Calculated properties

With PBEsol on HSE06 geometries, we obtain for a substitutional Sb impurity at the N site in β-Si3N4 (charge -3, spin 1/2, on the N site with 3 Si at a mean 1.74 Å, about C1 symmetry) (remark: this charge is never the stable one) an integrated spin density summed over all N sites of 0.34 electrons, an integrated spin density summed over all Sb sites of 0.22 electrons and an integrated spin density summed over all Si sites of 0.44 electrons.